Computed values

| formula | symmetry | system | method | remark | formation energy [eV] |
|---|---|---|---|---|---|
| Li2MnZrSe4 | P2/m, #10 | neutral manganese antisite on the lithium site (site 1 of 2), 32-atom cell, from the pure elements | r²SCAN | not the ground state | 1.39 |